Calculations on interstitial K in In3AlAs4 [P-43m] (an ordered alloy) with DD-RSH-CAM (remark: a lower state may be missing; this method missed its lab check) yield a most positive stable charge of 1 e and a minimum stable charge state of 0.00 e.

Calculations on a germanium dangling bond with two Si back-bonds and one Ge back-bond near the SiO₂/Si₀.₅Ge₀.₅(001) interface, Si₀.₅Ge₀.₅ relaxed (0.5 Å into the Si0.5Ge0.5 from interface 2, total charge 0, reaction: Ge• + HF → Ge-F + H) with DFT-HSE06 (remark: one path at one site in one model; the released atom ends up bonded, not free; not checked against measurements) yield an initial-state energy relative to the isolated neutral dangling bond and gas-phase HF of 0.03 eV, a ΔE_TS vs. DB⁰ + HF(g) of 1.19 eV and an energy of the reaction-path end point relative to the neutral dangling bond and HF at infinite separation of 0.03 eV.

Calculations on F on O's site next to N on O's site in rutile GeO2 [P42/mnm] (charge +1, spin 1/2, about C2v symmetry, nucleus: F with 3 Ge at 2.01 to 2.07 Å, part of the defect, 2.46 Å from the atom with the most spin) with PBEsol on HSE06 geometries (remark: in a test radical the isotropic part was over 25% off the all-electron value) yield an isotropic ¹⁹F hyperfine coupling constant of -30.0 MHz and an anisotropic ¹⁹F hyperfine constant b (A∥ = a + 2b) of 4.53 MHz.

With DFT-HSE06, we obtain for interstitial O near the interface of amorphous HfO2 on amorphous InGa3Zn2O8 (0.1 Å into the amorphous HfO2 from interface 2, bonded to 1 In + 2 O at charge +2, bonded to 2 Ga + 1 In + 1 Zn at charge -2) (remark: one site in one model; the defect moves or rebonds away from this site; its depth differs with its charge) a total spin magnetic moment (q = +1) of 1 μ_B, a length of the shortest bond formed by the O atom, with Ga, charge state +1 of 1.885 Å, an IAO charge on the oxygen atom (q = +1) of -0.93 e and a peak single-atom spin from Hirshfeld population analysis, on O, in the +1 charge state of 0.48 μ_B.

With harmonic transition-state theory on rev-vdW-DF2, we obtain for the reaction Hf(NH3)CpCl* → Hf(NH2)CpCl* + H* on Hf/N-terminated HfN(100) (remark: this method missed its lab check on barriers; the barrier may be too low, as DFT didn't follow the whole path) a log10 of the forward rate constant in s⁻¹ at 200 °C of 7.3, a log10 of the forward rate constant in s⁻¹ at 300 °C of 8.3, a log10 of the forward rate constant in s⁻¹ at 400 °C of 9.0 and a log10(k_rev/s⁻¹) at 300 °C, per site at unit coverages of -7.6.

With HSE06 ΔSCF on r²SCAN+rVV10 geometries, we obtain for a C atom (in CH3AlCl; bonded to 3 H and Al) of the adsorbed product of the step O-H* + AlMe2Cl → O-AlMeCl* + CH4 on hydroxylated monoclinic ZrO2(001), with 7.5 bridging OH per nm² (coverage 0.93 per nm²) (remark: its lab check passed, but had no case like this; the product may have lower forms) an E_B(C 1s) (adsorbate-free surface E_vac = 0, calibrated to one experimental line) of 288.02 eV.

With HSE06 on r²SCAN geometries, we obtain for a Zn atom (neighbours O at 1.93, 1.96, 2.08 and 2.14 Å; nearest metal In at 3.08 Å; 1.91 Å from the defect) at an O vacancy (charge +2; the missing O was bonded to 1 In, 1 Ga and 2 Zn; nearest metals Zn at 1.9 Å, Ga at 2.2 Å, In at 2.6 Å, Zn at 2.7 Å and Zn at 3.0 Å) in amorphous InGaZnO4 of low density (4.75 g/cm³) (remark: such values missed their lab check; a learned potential made the glass; includes a lasting rearrangement of the glass) a ⁶⁷Zn NMR quadrupolar coupling parameter C_Q of -26.7 MHz and a η (EFG) of 0.39.

With DFT-PBEsol, we obtain for the band of the symmetric C-H stretch of CH3 bonded to Al (one mode per cell) at the reacting site after the step AlMe2(OiPr) → AlMe(OiPr)* + Me* on clean Mo(110) (1.1 nm² surface cell) (remark: the product may have lower forms) a mean bond distance of the stretching bonds of 1.104 Å.

Calculations on the AlF₃ + HBr → AlBrF₂ + HF protolysis transition state in the gas phase (reaction path with spin multiplicity 1) with ωB97X-D3(BJ) yield a length of the breaking Al–F bond of 1.77 Å, an Al–F Mayer BO (bond being broken) of 0.75, a length of the breaking H–Br bond of 1.62 Å, a H–Br Mayer BO (bond being broken) of 0.59, a forming Al–Br bond length of 2.45 Å and a Mayer bond index for the forming Al-Br bond of 0.66.

Calculations on an N atom (bonded to 2 C and Mo) of intact adsorbed Mo(NtBu)2(NMe2)2 on amorphous Al2O3 with 7.2 OH per nm² (coverage 0.45 per nm²) with PBEsol ΔSCF on r²SCAN+rVV10 geometries (remark: not checked against measurements; one small patch, and a learned potential made the glass; the surface is metastable, as it has a lower form; at best metastable, as a reacted form is lower; a bond of the surface opens) yield a N 1s CLS vs. N bonded to 2 C and Mo in gaseous Mo(N-t-Bu)2(NMe2)2 of 0.53 eV.

Calculations on the reaction Ir(EtCp)(chd)* → Ir(EtCp)* + chd* on Ir(111) precovered with 7.4 O per nm² (1.61 nm² cell, chd: 1,3-cyclohexadiene) with optB88-vdW//rev-vdW-DF2 (remark: the same calculation in rev-vdW-DF2 missed its lab check on clean surfaces' barriers; the clean surface's value is doubtful; DFT didn't follow the whole path; it binds differently on the clean surface) yield a transition-state energy relative to that on the clean surface, both referenced to the gas phase of 0.41 eV.

Calculations on Mn₁ on bare wurtzite ZnO(101̄0) with transition-state theory on HSE06//r²SCAN+rVV10 with r²SCAN+rVV10's prefactor (remark: the same calculation in r2SCAN+rVV10 missed its lab check on barriers; the adatom is metastable, as it's lower once it enters or rearranges the surface) yield a per-path rate constant for hopping in the lowest-barrier direction at 25 °C of 2e+11 s⁻¹.

With G0W0@ωB97X-D3(BJ)//ωB97X-D3(BJ), we obtain for gaseous TePh2 (name: diphenyltellurium) (remark: not checked against measurements) a binding energy of occupied level 2, counted from the highest, with levels of like energy grouped of 9.2 eV, a binding energy of occupied level 3, counted from the highest, with levels of like energy grouped of 9.4 eV, a binding energy of occupied level 4, counted from the highest, with levels of like energy grouped of 9.6 eV, a binding energy of occupied level 5, counted from the highest, with levels of like energy grouped of 10.4 eV, a binding energy of occupied level 6, counted from the highest, with levels of like energy grouped of 11.0 eV and a binding energy of occupied level 7, counted from the highest, with levels of like energy grouped of 12.3 eV.

With LAK on r²SCAN geometries, we obtain for a Ga atom (bonded to 4 O at 1.83 to 1.88 Å) (the higher in coupling of 2 such) in amorphous In-Ga oxide (In:Ga = 1:2) (defect-free, quenched sample 5) (remark: such values missed their lab check; a learned potential made the glass) a C_Q(⁷¹Ga) of 11.1 MHz.

With DFT-r2SCAN, we obtain for C_O-H complex near the a-HfO₂/a-InGaZn₄O₇ interface (0.2 angstroms inside the HfO₂ (amorphous) from interface 1) (remark: one site in one model; one charge is only metastable; the passivant doesn't stay bonded at the defect; includes a wider rearrangement of the stack; its depth differs with its charge; the same calculation in HSE06 missed its lab check) a (+1/0) charge transition level above the VBM of amorphous InGaZn₄O₇ of 2.81 eV.

With harmonic transition-state theory on optB88-vdW//rev-vdW-DF2, we obtain for the reaction SiH3N(CH3)2* → SiH2N(CH3)2* + H* on Si-terminated tetragonal MoSi2(112) precovered with 5.6 I per nm² (1.24 nm² cell) (remark: the same calculation in rev-vdW-DF2 missed its lab check on clean surfaces' barriers; the surface itself rearranges; the layer rearranges into a higher form than its reference, and a lower one may exist; the search may have missed a lower arrangement of the layer; any barrier to entering the layer is left out; may be too fast, as any rise to the separated fragments isn't counted) a log10 of the reactive uptake coefficient at 300 °C, excluding site blocking by the layer of -8.3.